First-principles data

otherwise hydrogen-terminated Si(110) surface, band of the antisymmetric deformation of GeH3 bonded to Si (2 modes per cell) at the reacting site after the step GeH4(g) → GeH3* + H* (at two bonded surface atoms (bare Si and bare Si)), 1.3 nm² supercell / GGA-PBEsol (remark: the product may have lower forms) / ω_harm (intensity-weighted mean): 836 cm-1
SiO2(101) (α-cristobalite, 4.9 single silanols/nm²), gain peak (mostly the O-H stretch of hydrogen-bonded OH bonded to Si) in the infrared difference spectrum (after less before, reacting groups only, field normal to the surface, 20 cm-1 line width) of the step O-H* + SiMe2(NMe2)2 → O-SiMe2(NMe2)* + HNMe2, 1.6 nm² supercell / r2SCAN+rVV10 (remark: such values missed their lab check in r2SCAN+rVV10; the product may have lower forms) / ν̃_harm: 2454 cm-1
(0001) surface of β-Si3N4 bearing 6.0 NH2 and 6.0 NH per square nanometer, band of the scissor of NH2 bonded to Mo (one mode per cell) at the reacting site after the step N-MoF5* + NH3 → N-MoF4(NH2)* + HF (earlier: MoF6 binds at N-H and loses F as HF; one surface proton had also moved), 1.5 nm² supercell / r2SCAN+rVV10 (remark: such values missed their lab check in r2SCAN+rVV10; the product may have lower forms) / ν̃_harm: 1520 cm-1 / harmonic frequency ω of the deuterated analog (D for H): 1144 cm-1
hydroxylated monoclinic HfO2(-111), with 2.3 terminal OH and 2.3 bridging OH per nm², band of the bend of OH bonded to two Hf (the lower in wavenumber of 2 such; 2 modes per cell) at the reacting site before the step O-H* + HfBr4 → O-HfBr3* + HBr, 1.3 nm² cell / r2SCAN+rVV10 (remark: such values missed their lab check in r2SCAN+rVV10) / ω_harm (intensity-weighted mean): 936 cm-1 / harmonic frequency ω of the deuterated analog (D for H): 682 cm-1